{"formula": "Pb4S3Se", "sg": "Pmmn, orthorhombic", "case": "(100) surface, 10.5 Å thick", "xc": "PET-OMAD-S (machine-learned potential)", "surface energy [J/m²]": 0.5}
{"formula": "Y2SnC", "sg": "P63/mmc", "case": "(11-20) surface, 7.2 Å film", "xc": "GGA-PBEsol", "surface energy [J/m²]": 1.2}
{"formula": "V2AuS4", "sg": "Imm2, orthorhombic", "case": "(110) surface, 12.3 Å thick", "xc": "HSE06 hybrid DFT", "remark": "doubtful: it includes the strain energy of another functional's geometry", "surface energy [J/m²]": 0.8}
{"formula": "YTi2Co2", "sg": "I4/mmm", "case": "(100) surface, 4.1 Å film", "xc": "HSE06 hybrid DFT", "remark": "doubtful: it includes the strain energy of another functional's geometry", "surface energy [J/m²]": 1.6}
{"formula": "KAgF5", "sg": "C2/m, monoclinic", "case": "(100) surface, 12.7 Å thick", "xc": "HSE06 hybrid DFT", "remark": "doubtful: it includes the strain energy of another functional's geometry", "surface energy [J/m²]": 0.1}
{"formula": "Ba3LaO4", "sg": "C2/m, monoclinic", "case": "(010) surface, 5.7 Å thick", "xc": "SevenNet-0 (machine-learned potential)", "surface energy [J/m²]": 0.5}
{"formula": "Sr2ZnGeN", "sg": "P21/m, monoclinic", "case": "(010) surface, 9.4 Å thick", "xc": "r²SCAN+D3(BJ)-ATM", "surface energy [J/m²]": 1.1}
{"formula": "TaNb5Mo6", "sg": "Immm, orthorhombic", "case": "(001) surface, 6.8 Å thick", "xc": "r2SCAN meta-GGA", "surface energy [J/m²]": 2.8}
{"formula": "CaAl2Te4", "sg": "I422, tetragonal", "case": "(100) surface, 8.0 Å thick", "xc": "HSE06 hybrid DFT", "surface energy [J/m²]": 0.1}
{"formula": "MgHgS2", "sg": "Cm, monoclinic", "case": "(010) surface, 4.1 Å thick", "xc": "MACE-MPA-0 (machine-learned potential)", "surface energy [J/m²]": 0.3}
{"formula": "VRh", "sg": "P4/mmm", "case": "(110) surface, 9.5 Å film", "xc": "GGA-PBEsol", "surface energy [J/m²]": 2.9}
{"formula": "Cs2SnCl2At2", "sg": "I4/mmm, tetragonal", "case": "(100) surface, 5.6 Å thick", "xc": "TM", "remark": "doubtful: it includes the strain energy of another functional's geometry", "surface energy [J/m²]": 0.1}
{"formula": "WSi2C3", "sg": "Imm2, orthorhombic", "case": "(010) surface, 9.6 Å thick", "xc": "r2SCAN meta-GGA", "surface energy [J/m²]": 1.4}
{"formula": "KNaPdSe2", "sg": "Cmc21, orthorhombic", "case": "(110) surface, 7.1 Å thick", "xc": "PET-OMAD-S (machine-learned potential)", "surface energy [J/m²]": 0.8}
{"formula": "SrAuAs", "sg": "P63/mmc, hexagonal", "case": "(11-20) surface, 11.1 Å thick", "xc": "DFT-LDA", "remark": "doubtful: it includes the strain energy of another functional's geometry", "surface energy [J/m²]": 1.1}
{"formula": "Hf6Fe5Ni", "sg": "Immm", "case": "(001) surface, 19.8 Å film", "xc": "GGA-PBEsol", "surface energy [J/m²]": 2.4}
{"formula": "BaMgS2", "sg": "Pnma, orthorhombic", "case": "(001) surface, 6.9 Å thick", "xc": "GGA-PBEsol", "surface energy [J/m²]": 0.6}
{"formula": "AgCuZn2", "sg": "R-3m, rhombohedral", "case": "(11-20) surface, 5.5 Å thick", "xc": "GGA-PBEsol", "surface energy [J/m²]": 1.2}
{"formula": "alpha-cristobalite GeO2", "sg": "P41212", "case": "(100) surface, 10.0 Å film", "xc": "r²SCAN+rVV10", "surface energy [J/m²]": 0.7}
{"formula": "HgGeSe", "sg": "P21/m, monoclinic", "case": "(010) surface, 7.9 Å thick", "xc": "r2SCAN meta-GGA", "surface energy [J/m²]": 0.2}
{"formula": "Ta3Mo2", "sg": "I4/mmm", "case": "(110) surface, 6.8 Å film", "xc": "r²SCAN+SOC", "remark": "doubtful: it includes the strain energy of another functional's geometry", "surface energy [J/m²]": 2.9}
{"formula": "FeNiZn2", "sg": "P4/mmm, tetragonal", "case": "(110) surface, 7.4 Å thick", "xc": "r2SCAN meta-GGA", "surface energy [J/m²]": 1.8}
{"formula": "Ru4AuAl5", "sg": "P4/mmm, tetragonal", "case": "(101) surface, 8.9 Å thick", "xc": "GGA-PBEsol", "surface energy [J/m²]": 2.6}
{"formula": "Co2PtNi3", "sg": "R-3m, rhombohedral", "case": "(0001) surface, 6.2 Å thick", "xc": "r2SCAN meta-GGA", "surface energy [J/m²]": 1.6}
{"formula": "IrRhCoAl3", "sg": "P4mm, tetragonal", "case": "(110) surface, 8.3 Å thick", "xc": "DFT-LDA", "remark": "doubtful: it includes the strain energy of another functional's geometry", "surface energy [J/m²]": 2.4}
{"formula": "In3BiTe", "sg": "P21/m, monoclinic", "case": "(010) surface, 9.4 Å thick", "xc": "r2SCAN meta-GGA", "remark": "doubtful: it includes the strain energy of another functional's geometry", "surface energy [J/m²]": 0.2}
{"formula": "PdNiIn3", "sg": "P-3m1, trigonal", "case": "(10-10) surface, 3.8 Å thick", "xc": "DFT-LDA", "remark": "doubtful: it includes the strain energy of another functional's geometry", "surface energy [J/m²]": 1.6}
{"formula": "Co2Ag2Cu3", "sg": "C2/m", "case": "(100) surface, 8.5 Å film", "xc": "MACE-MPA-0 (machine-learned potential)", "surface energy [J/m²]": 1.8}
{"formula": "ZrTiMoPd", "sg": "F-43m", "case": "(110) surface, 4.5 Å film", "xc": "EAM (force field)", "surface energy [J/m²]": 1.7}
{"formula": "Ba2CaS3", "sg": "Immm, orthorhombic", "case": "(100) surface, 8.6 Å thick", "xc": "DFT-LDA", "remark": "doubtful: it includes the strain energy of another functional's geometry", "surface energy [J/m²]": 0.8}
{"formula": "ZrBi", "sg": "P4/nmm", "case": "(001) surface, 6.3 Å film", "xc": "PET-OMAD-S (machine-learned potential)", "surface energy [J/m²]": 0.3}
{"formula": "Hf2Al", "sg": "I4/mcm, tetragonal", "case": "(100) surface, 16.9 Å thick", "xc": "PET-OMAD-S (machine-learned potential)", "surface energy [J/m²]": 2.1}